formula & symmetry & case & method & remark & result \\
\hline
CeFeSi (cerium iron silicide) & - & (100) slab, film thickness ~8 Å, plane indexed on the ordered lattice & DFT-PBEsol & - & a 3.992 Å; lattice parameter b 6.568 Å; average nearest-neighbor distance 2.390 Å; thickness excluding van der Waals radii 6.241 Å \\
Pt & Fm$\bar{3}$m, No. 225 & (110) facet, 4.2 Å thick film & DFT-PBEsol & - & average DOS within approximately ±0.2 eV of the Fermi level 2.684 states/eV per atom \\
ZrTiSi$_2$ (zirconium titanium silicide) & Pmn2$_1$, No. 31 & (100) facet, 7.5 Å thick film & AM05 & doubtful: it includes the strain energy of another functional's geometry & specific surface energy 2.04 J/m^2 \\
WMoSeTe$_3$ & P3m1, No. 156 & neutral point defect V$_\text{W}$, vs. pure elements, 24 atoms/cell & DFT-PBE & doubtful: it includes the strain energy of another functional's geometry & formation enthalpy 2.22 eV \\
Pt2Pd3 & Immm & (001) surface, 7.0 Å film & DFT-PBE & - & average DOS within approximately ±0.2 eV of the Fermi level 2.083 states/eV per atom \\
anti-NiAs-type NbN & - & (10$\bar{1}$0) facet, 10.1 Å thick film & DFT-PBEsol & - & average DOS within approximately ±0.2 eV of the Fermi level 0.387 states/eV per atom \\
In$_2$SeS & P3m1, No. 156 & two-dimensional crystal, 2-layer slab & PBE+D3(BJ) & - & cleavage energy E$_{cl}$ 0.31 J/m^2 \\
HfZr$_4$N$_5$ (hafnium zirconium nitride) & C2/m, No. 12 & point defect O$_\text{N}$ (site 1 of 3), 1 of 15 replaced & DFT-PBEsol & - & substitutional energy -1.44 eV \\